Computed values

We ran LAK on r2SCAN geometries on a Ga atom (bonded to 4 O at 1.77 to 1.89 Å) in amorphous InGaZnO4 (a-InGaZnO4) (non-defective cell, melt-quench realization 8) (remark: such values missed their lab check; a learned potential made the glass) and found that its C_Q (e²qQ/h) of ⁷¹Ga is -27.7 MHz.
We ran optB88-vdW//r2SCAN+rVV10 on H2 adsorbed on a full inhibitor layer of acetylacetone (enol) (bound by Hacac + OH* → C5H7O2* + H2O; 3.6 per nm²) on a-Al2O3 (7.2 OH/nm²) (A = 1.11 nm² per cell) (remark: r2SCAN+rVV10 missed its lab check on layers' densities and losses; one patch of a glass that a learned potential made; the slab has a lower form) and found that its non-dissociative adsorption energy (negative if bound) is -0.18 eV.
We ran r2SCAN+rVV10 on the reaction O-MoF5* + H2O → O-MoF4(OH)* + HF (co-reactant's ligand exchange; following O-H* + MoF6 → O-MoF5* + HF; the grafted Mo is bonded to two O of the surface) on hydroxylated monoclinic HfO2(-111), with 2.3 terminal OH and 2.3 bridging OH per nm² (1.31 nm² cell) (remark: the reference surface relaxed to a lower form) and found that its QTAIM (Bader) charge of the reacting Mo atom at the transition state is 2.92 e, its QTAIM (Bader) charge of the reacting F atom at the transition state is -0.77 e, its QTAIM (Bader) charge of the reacting O atom at the transition state is -1.15 e and its QTAIM (Bader) charge of the reacting H atom at the transition state is 0.68 e.
We ran HSE06 ΔSCF on r2SCAN+rVV10 geometries on an N atom (in a molecule with no bond to the surface; bonded to 2 C and Hf; accepting an H bond from O; one of 3 alike) of intact adsorbed HfCp(NMe2)3 on α-cristobalite SiO2 (101) with silanol number α_OH = 4.9 nm⁻² (single silanols) (adsorbate coverage of 0.61 per nm²) (remark: not checked against measurements) and found that its binding-energy shift of the N 1s photoelectron line from that of N with 2 C and one Hf as bonded neighbours in the gaseous HfCp(NMe2)3 precursor is 0.95 eV.
We ran rev-vdW-DF2 on CHCCHCC/Ru(0001) and found that its nearest surface Ru distance from adsorbate C is 2.04 angstrom, its maximum C–C bond distance in the adsorbate is 1.43 angstrom and its intramolecular C–H bond length of the adsorbed species is 1.09 angstrom.
We ran rev-vdW-DF2//r2SCAN+rVV10 on the reaction Si-H* + RuCpEt(CO)2 → Si-RuEt(CO)2* + CpH (RuCpEt(CO)2 = dicarbonyl(cyclopentadienyl)(ethyl)ruthenium) on Si(100)-(2×1):H with one H per dimer atom (A = 1.18 nm² per cell) (remark: not checked against measurements) and found that its ΔE_r for forming the adsorbed products from the non-interacting reactants is 0.58 eV, its ΔE_r for non-interacting reactants going to non-interacting products is 1.20 eV and its desorption energy of the gaseous by-product is 0.62 eV.
When the reaction MoF6* → MoF5* + F* on Mo(110) precovered with 10.7 F per nm² (1.12 nm² cell) is calculated with RPBE//rev-vdW-DF2 (remark: the layer rearranges into a higher form than its reference, and a lower one may exist; the layer has a lower arrangement that the search missed; DFT didn't follow the whole path), the transition-state energy relative to the adsorbed reactant is 0.46 eV.